Simulation summary

When LiSrAs (P-6m2) is calculated with r2SCAN, the formation energy per atom is -1.13 eV/atom.
We ran PET-OMAD-S (machine-learned potential) on AuGa₄AlSb₆ (gold gallium aluminum antimonide) (P3m1) and found that its formation energy per atom is -0.06 eV/atom.
When RuSi₂ (ruthenium silicide) (Fm3̄m) is calculated with HSE06, the formation energy per atom is -0.30 eV/atom. Experiment gives RuSi2 (phase not stated) a formation enthalpy of -16 kcal/mol (298 K).
We ran HSE06 on Ir₆Ge₂Si (P6̄) and found that its formation energy per atom is -0.19 eV/atom.
When YInS2 (P63/mmc) is calculated with rev-vdW-DF2 (remark: doubtful: it includes the strain energy of another functional's geometry), the formation energy per atom is -1.63 eV/atom.
When Ta4Al (I4/m) is calculated with optB88-vdW, the formation energy per atom is -0.03 eV/atom. Measurements on Ta4Al (phase not stated) find a formation enthalpy of -43.5 kJ/mol (298 K, Knudsen effusion mass spectrometry).
We ran optB86b-vdW on Bi2Sb2S2TeSe3 (Cm) (remark: doubtful: it includes the strain energy of another functional's geometry) and found that its formation energy per atom is -0.34 eV/atom.
We ran HSE06 on SrMgIn2 (Fm-3m) and found that its formation energy per atom is -0.32 eV/atom.
When Pd₂SiGeS₈ (P1̄) is calculated with HSE06+D3(BJ), the formation energy per atom is -0.51 eV/atom.
We ran PBEsol on Al₄B₂As₃Sb₃ (P3m1) and found that its formation energy per atom is 0.19 eV/atom.
When ordered HgTe₀.₅Se₀.₅ (Pmn2₁) is calculated with r2SCAN+D3(BJ), the formation energy per atom is -0.17 eV/atom.
We ran rev-vdW-DF2 on Sn₄AuPtMg₂Ba₄ (Imm2) (remark: doubtful: it includes the strain energy of another functional's geometry) and found that its formation energy per atom is -0.59 eV/atom.
We ran RPA@r2SCAN on TiIr intermetallic (Cmmm) and found that its formation energy per atom is -0.89 eV/atom.
When Y₂ScAl₆ intermetallic (P6/mmm) is calculated with r2SCAN, the formation energy per atom is -0.53 eV/atom.
When LiAgSc₂Te₄ (lithium silver scandium telluride) (I4̄) is calculated with MS2 (remark: doubtful: it includes the strain energy of another functional's geometry), the formation energy per atom is -0.85 eV/atom.
We ran BEEF-vdW on BaLaRh₂Ge₂ (barium lanthanum rhodium germanide) (P4mm) and found that its formation energy per atom is -0.73 eV/atom.